Compound  Case  Method  Remark  Result
amorphous InGaZnO4 (a-InGaZnO4)  O atom (bonded to 2 In and 1 Ga; 3.38 Å from the defect) at an O vacancy holding one H (charge -1; as H on metal; the missing O was bonded to 1 In, 1 Ga and 1 Zn; nearest metals In at 1.5 Å, Ga at 1.6 Å, Ga at 2.6 Å, Ga at 3.5 Å and Ga at 3.6 Å)  HSE06 on r2SCAN geometries  such values missed their lab check; a learned potential made the glass; the structure isn't a minimum in HSE06; metals trap two of the electrons, and in HSE06 such forms are almost never as stable as charge +1  ¹⁷O quadrupolar coupling constant C_Q 5.09 MHz
polar orthorhombic (Pca21) ZrO2 with Gd on 12.5% of the cation sites and Nb on 12.5% of the cation sites  stress-free, one quasi-random Zr24Gd4Nb4O64 cell  r2SCAN+rVV10  -  mean Born dynamical charge of Gd 4.08 e; mean Born dynamical charge of Zr 5.41 e; mean Born dynamical charge of Nb 6.29 e; mean Born dynamical charge of O -2.68 e
amorphous In-Ga-O with In:Ga = 3:1  Ga atom (bonded to 5 O; 3.78 Å from the defect) at interstitial H (charge +1; as a hydroxyl; nearest metals In at 2.5 Å, In at 2.7 Å, In at 2.7 Å, In at 2.9 Å and In at 3.0 Å)  LAK on r2SCAN geometries  such values missed their lab check; a learned potential made the glass; includes a lasting rearrangement of the glass  gallium-71 quadrupolar coupling C_Q 8.7 MHz
wurtzite-type Al0.75Sc0.25N(0001) capacitor with Si-terminated CoSi2(111) electrodes at zero bias  8 cation planes thick, ordered alloy with zigzag chains of the rarer cation, fluorite-type CoSi2 strained to fit the film, abrupt single-domain model, at the interface that the polarization points away from  r2SCAN+rVV10  not checked against measurements; an electrode reconstructed  2D density of N(film)···Si(electrode) close contacts 8.4 per nm²; smallest interatomic separation between film-side N and electrode-side Si 1.79 Å; mean interfacial bond length between film N and electrode Si 1.83 Å; 2D density of N(film)···Co(electrode) close contacts 2.8 per nm²; smallest interatomic separation between film-side N and electrode-side Co 2.11 Å; mean interfacial bond length between film N and electrode Co 2.11 Å
gas-phase dissociation AlCl2(dmp)⁻ → AlCl2⁻ + dmp  dmp: 3-dimethylaminopropyl  ωB97M-V//ωB97X-D3(BJ)  not checked against measurements; the ion is at best metastable; a dipole-bound anion wouldn't show in this basis  energy of dissociation at 0 K 1.76 eV
hafnon (hafnium silicate)  hafnium–oxygen divacancy, charge -3, spin 1/2, about Cs symmetry, nucleus: O with 1 Si at 1.63 Å and 2 Hf at 2.19 to 2.28 Å, 1.63 Å from the atom with the most spin  r2SCAN on HSE06 geometries  -  Voronoi spin population of the atom 0.094 electrons
amorphous Ga2O3 (a-Ga2O3)  Ga atom (bonded to 4 O at 1.81 to 1.87 Å) (the higher in coupling of 2 such), undefected host, quenched structure no. 1  LAK on r2SCAN geometries  such values missed their lab check; a learned potential made the glass  gallium-71 quadrupolar coupling C_Q 19.2 MHz
dissociation of adsorbed HCOOH into adsorbed COOH and H on Mo(321)  -  rev-vdW-DF2  -  transition-state C–H bond length for the bond being broken 1.41 Å; magnitude of the imaginary vibrational wavenumber at the saddle point, slab kept rigid 489 cm-1; net Bader charge of the adsorbate at the transition state -0.92 e; ZPE difference between transition state and initial state -0.13 eV
bare (110)-oriented tungsten surface  ordered monolayer of the thiol C12H26S (R-SH → RS* + ½ H2, R = dodecyl), molecular coverage 4.72 nm⁻², 1 per periodic cell  rev-vdW-DF2  this kind of calculation missed its lab check; such changes were mostly too negative  WF shift vs. uncoated substrate -2.28 eV
antimony-doped R3m InGaZnO4 with a dopant concentration of 1.4×10²¹ cm⁻³ (11.1% of the zinc sites)  periodically doped crystal, Ga and Zn segregated by layer, neutral dopants, cell held at the pristine r2SCAN size and shape, no spin-orbit interaction  LAK on r2SCAN geometries  not checked against measurements  impurity scattering potential for electrons (rms matrix element times cell volume) at q = 0.73 Å⁻¹ and 1.51 eV from the conduction band edge 150 eV Å³
beta-Ga2O3 (C2/m) containing 3.2×10²¹ fluorine atoms per cubic centimeter in place of 5.56% of its oxygen atoms  neutral dopant in a periodic supercell, site coordinated by 3 Ga (1 tetrahedral), undoped r2SCAN lattice parameters, Cs site symmetry, without SOC  HSE06 on r2SCAN geometries  not checked against measurements; another form is close in energy, and other methods may prefer it  Fermi velocity relative to that of the undoped band, corrected for supercell zone folding 1.04; unfolded spectral weight at the Fermi level 94 %; contribution of fluorine orbitals to the band on the Fermi surface (FS) 3.2 %; projection of the pristine host band onto the atom the dopant replaces, at the Fermi surface 3.2 %
gas-phase elimination of atomic iodine from AuI2⁺ yielding AuI⁺  -  ωB97M-V//ωB97X-D3(BJ)  not checked against measurements; a ground state's spin is unsure  energy of dissociation at 0 K 1.93 eV
N on O's site in amorphous In-Ga-Zn oxide (In:Ga:Zn = 1:3:2)  at an O site originally bonded to Ga at 1.86 Å, Ga at 1.89 Å, In at 2.19 Å, Fermi level at the conduction band minimum, against ½N2 and ½O2  DFT (r2SCAN)  a learned potential made the glass; not checked against measurements, and a related check on crystals missed; one site in one model  formation energy in charge state -1 3.66 eV
polar o-phase of Hf0.5Zr0.5O2 (Pca2₁)  (011)-oriented film, ε = -2% (biaxial), one Hf16Zr16O64 special quasirandom structure, monodomain, x1 along the long cell axis, x3 along P referenced to fluorite  DFT-PBEsol  not checked against measurements  piezoelectric stress constant e33 -1.51 C/m2; piezoelectric stress constant e31 -0.94 C/m2; piezoelectric stress constant e32 -1.39 C/m2; piezoelectric stress constant e15 -0.05 C/m2; piezoelectric stress constant e24 0.89 C/m2
hydroxylated monoclinic ZrO2(-111) with 4.5 bridging OH nm⁻²  pyridine adsorbed, supercell area 1.33 nm², p_gas = 10 Pa  transition-state theory on optB88-vdW//r2SCAN+rVV10  not checked against measurements; includes a rearrangement of the surface  log10 of the equilibrium fractional coverage by the intact molecule at 250 °C, ignoring reactions -1.8
gaseous Zn(iBu)  name: isobutylzinc  binary-encounter-Bethe (BEB) theory on Hartree-Fock orbitals with an ωB97M-V threshold  not checked against measurements  total electron ionization cross section at 8 eV 0.245 Å²; total electron ionization cross section at 10 eV 0.728 Å²; total electron ionization cross section at 12 eV 1.31 Å²; total electron ionization cross section at 15 eV 2.69 Å²; total electron ionization cross section at 20 eV 5.65 Å²; total electron ionization cross section at 30 eV 9.91 Å²